Computed values

Formula & Space group & System & Theory & Result \\
\hline
Co10Ge5Mn4Ta & I4/m, No. 87 & double counting: fixed, kelvin: 600 & PBEsol+DMFT at 600 K with a fixed double counting, paramagnetic & paramagnetic DMFT band gap 0.0 eV; largest long-lived local moment along one axis in paramagnetic DMFT 3.5 Bohr magnetons; largest instantaneous local magnetic moment along one axis from DMFT 3.62 Bohr magnetons \\
Co3O5Cl & P31m & double counting: following, kelvin: 600 & PBEsol+DMFT at 600 K, paramagnetic & paramagnetic DMFT band gap 0.0 eV; m*/m_DFT from DMFT 1.7; γ_DMFT per f.u. 26.9 mJ/(mol K²); largest long-lived local moment along one axis in paramagnetic DMFT 0.5 Bohr magnetons; largest instantaneous local magnetic moment along one axis from DMFT 1.44 Bohr magnetons \\